Task: estimate the DFT (r2SCAN) result for an interstitial cobalt atom in rhombohedral barium titanate in R3m (remark: this charge state isn't settled).
Answer: shortest Co–O bond length, q = +4 1.78 Å, shortest Co–O bond length, q = +3 1.82 Å, shortest Co–O bond length, q = +2 1.86 Å, shortest Co–O bond length, q = +1 1.91 Å, shortest Co–O bond length, q = 0 1.93 Å and shortest Co–O bond length, q = -1 1.86 Å